PBEsol gives monoclinic MgCd₂ZnO₄ (space group Pm) a cell length a of 5.271 Å, a b of 3.405 Å, a c of 6.123 Å, a mass density of 5.719 g/cm^3, an average nearest-neighbor distance ⟨d_NN⟩ of 2.021 Å and a lattice angle β of the conventional cell of 90.05 degrees. rev-vdW-DF2 predicts that AlSb2PTe5 (space group P3m1) has a cell length a of 4.214 Å, a c of 16.86 Å, a mass density of 6.015 g/cm^3 and an average nearest-neighbor distance ⟨d_NN⟩ of 2.940 Å. PBEsol gives monoclinic YSc₂Al₃N₆ (space group C2/m) (+2% (001) biaxial strain) a cell length a of 5.391 Å, a b of 9.619 Å, a c of 5.218 Å, a mass density of 4.411 g/cm^3, an average nearest-neighbor distance ⟨d_NN⟩ of 2.059 Å and a min. Y–1NN distance of 2.302 Å. r2SCAN gives MgZn3O4 (space group Cc) (-3% biaxial strain in the (001) plane) a cell length a of 10.07 Å, a b of 6.295 Å, a c of 5.822 Å, a mass density of 5.121 g/cm^3, an average nearest-neighbor distance ⟨d_NN⟩ of 1.954 Å and a min. O–1NN distance of 1.945 Å. PBEsol gives orthorhombic EuZnSi (space group Immm) a cell length a of 4.180 Å, a b of 7.289 Å, a c of 8.093 Å, a mass density of 6.612 g/cm^3, an average nearest-neighbor distance ⟨d_NN⟩ of 2.646 Å and a min. Eu–1NN distance of 3.148 Å. PBEsol predicts that CuZnO2 (space group R3m) has a cell length a of 3.188 Å, a c of 15.67 Å, a mass density of 5.814 g/cm^3, an average nearest-neighbor distance ⟨d_NN⟩ of 1.938 Å and a minimum nearest-neighbour distance for Cu of 1.931 Å. PBE predicts that tetragonal Sr₂ZrTiO₆ (space group P4/mmm) has a cell length a of 5.725 Å, a c of 4.085 Å, a mass density of 5.089 g/cm^3 and an average nearest-neighbor distance ⟨d_NN⟩ of 2.166 Å. r2SCAN gives trigonal Ru₂PtAg (space group P3m1) (P = 8 GPa) a cell length a of 2.722 Å, a c of 26.92 Å, a mass density of 14.57 g/cm^3, an average nearest-neighbor distance ⟨d_NN⟩ of 2.648 Å, a min. Ag–1NN distance of 2.722 Å and a longest Ag–X distance (X = first-shell neighbor) of 2.868 Å.